Calculated properties

SbMe3 adsorbed on bare Cu(111), molecular adsorbate, areal density 1.14 nm⁻² by r2SCAN+rVV10 -> shortest bond from adsorbate Sb to surface Cu 2.72 Å, largest change in Sb-C bond length on adsorption -0.010 Å